DFT results

[PBEsol] CaZnAsH [R-3m]: elastic constant C13 = 26.08 GPa, elastic constant C33 = 102.2 GPa, elastic constant C44 = 42.39 GPa, polycrystalline Poisson's ratio ν (Hill average) = 0.204, longitudinal sound speed in the polycrystalline material = 5.207 km s⁻¹, shear sound speed (polycrystalline) = 3.176 km s⁻¹
[PBEsol] hexagonal Y2TeSeH2 [P-6m2]: elastic constant C13 = 40.24 GPa, elastic constant C33 = 171.8 GPa, elastic constant C44 = 69.94 GPa, polycrystalline Poisson's ratio ν (Hill average) = 0.191, longitudinal sound speed in the polycrystalline material = 5.237 km s⁻¹, shear sound speed (polycrystalline) = 3.237 km s⁻¹